First-principles data

With PBE, we obtain for VNbCN (space group P-6m2) a density of states within about 0.2 eV of the Fermi energy of 0.529 states/eV per atom and a mean magnitude of the group velocity on the Fermi surface of 4.551 10⁵ m/s.
With WC, we obtain for HfTa<sub>2</sub>Nb<sub>2</sub>C<sub>5</sub> (space group R-3m) ((0001) in-plane biaxial strain of -3%) a density of states within about 0.2 eV of the Fermi energy of 0.299 states/eV per atom.
Calculations on MnFePd<sub>3</sub>Pt<sub>3</sub> (space group P2/m) with LDA yield a density of states within about 0.2 eV of the Fermi energy of 0.841 states/eV per atom, a spin polarization P close to the Fermi level of -4.21 % and a maximum spin magnetic moment on a single atom of 3.621 Bohr magnetons.
With PBEsol, we obtain for NbReS<sub>2</sub>Te<sub>2</sub> (space group P-6m2) a density of states within about 0.2 eV of the Fermi energy of 1.022 states/eV per atom.
Calculations on L21 ScAg<sub>2</sub>In with r2SCAN yield a density of states within about 0.2 eV of the Fermi energy of 0.377 states/eV per atom and a mean magnitude of the group velocity on the Fermi surface of 6.435 10⁵ m/s.
Calculations on C15 ZrFe<sub>2</sub> (space group Fd-3m) with revPBE yield a density of states within about 0.2 eV of the Fermi energy of 0.709 states/eV per atom, a spin polarization P close to the Fermi level of -9.30 % and a maximum spin magnetic moment on a single atom of 1.996 Bohr magnetons. As measured, it has an ordered moment of 1.56 μB (MgCu2 type, for Fe).
Calculations on NbWS3Se (space group P3m1) (-2.4% biaxial strain in the (0001) plane, other dimensions held) with optB88-vdW yield a density of states within about 0.2 eV of the Fermi energy of 0.436 states/eV per atom.
Calculations on TaNb<sub>3</sub>C<sub>4</sub> (space group P-6m2) ((0001) in-plane biaxial strain of +1.6%) with PBE (remark: doubtful) yield a density of states within about 0.2 eV of the Fermi energy of 0.472 states/eV per atom and an E<sub>strained</sub> − E<sub>unstrained</sub> of 10.72 meV/atom.
With PBE, we obtain for Ca2PtZn (space group Amm2) (+0.8% uniaxial strain along [010]) a density of states within about 0.2 eV of the Fermi energy of 0.565 states/eV per atom, a mean magnitude of the group velocity on the Fermi surface of 4.876 10⁵ m/s, an E<sub>strained</sub> − E<sub>unstrained</sub> of 0.061 meV/atom and a stress along the uniaxial loading direction (positive for tension) of 0.283 GPa.
With RPBE, we obtain for FePtPd<sub>6</sub> (space group P4/mmm) a density of states within about 0.2 eV of the Fermi energy of 1.123 states/eV per atom, a spin polarization P close to the Fermi level of -26.85 % and a maximum spin magnetic moment on a single atom of 3.288 Bohr magnetons.
Calculations on cubic TiC with PBE+SOC yield a density of states within about 0.2 eV of the Fermi energy of 0.148 states/eV per atom.
Calculations on WC-type MoN (space group P-6m2) (-1.5% biaxial strain in the (0001) plane) with PBE yield a density of states within about 0.2 eV of the Fermi energy of 0.552 states/eV per atom, a mean magnitude of the group velocity on the Fermi surface of 6.346 10⁵ m/s, an E<sub>strained</sub> − E<sub>unstrained</sub> of 9.139 meV/atom and a mean biaxial stress (tension positive) of -10.00 GPa.
With LDA, we obtain for Ge<sub>2</sub>Hf<sub>3</sub>C<sub>3</sub>Sn<sub>2</sub> (space group R3m) a density of states within about 0.2 eV of the Fermi energy of 0.300 states/eV per atom.
With rVV10, we obtain for ScBN<sub>2</sub> (space group P-6m2) (lattice fixed to that of AlBN<sub>2</sub>) (remark: doubtful) a density of states within about 0.2 eV of the Fermi energy of 0.154 states/eV per atom.
Calculations on MgCu2-type EuAl<sub>2</sub> with LDA (VWN) (remark: doubtful) yield a density of states within about 0.2 eV of the Fermi energy of 1.151 states/eV per atom and a spin polarization P close to the Fermi level of 61.06 %.
With AM05, we obtain for Cu3Au-type CdPt<sub>3</sub> (lattice fixed to that of MnPt<sub>3</sub>) a density of states within about 0.2 eV of the Fermi energy of 0.792 states/eV per atom and a mean magnitude of the group velocity on the Fermi surface of 4.893 10⁵ m/s.